formula & symmetry & theory & E$_{form}$ [eV/atom] & expt. \\
\hline
Hg$_3$Se$_4$Tl$_2$ & C2/c & AM05 & -0.26 & - \\
spinel Cr$_2$S$_4$Zn & Fd-3m & optB88-vdW & -0.87 & - \\
B$_2$Tb & P6/mmm & vdW-DF2 & -0.43 & - \\
CaSiN2 & Pbca & PBEsol & -1.36 & - \\
vacancy-ordered double perovskite Rb2SnBr6 & Fm-3m & r²SCAN+rVV10, corrected for spin-orbit coupling & -1.40 & - \\
CdGe$_2$OS$_6$Sr$_2$ & P-42$_1$m & B3LYP & -1.40 & - \\
Ag$_3$CuS$_2$ & I4$_1$/amd & rVV10 & -0.06 & - \\
alpha-MoSi$_2$ & I4/mmm & PBE & -0.49 & formation enthalpy -131.9 kJ/mol (298 K) \\